Computed values

When CoNiAl3 (space group Imm2) (-1% biaxial strain in the (100) plane) is calculated with PET-OMat-S (machine-learned potential), the energy difference ΔE with respect to the unstrained lattice is 1.921 meV/atom and the direction-averaged in-plane stress σip (positive for tension) is -2.354 GPa.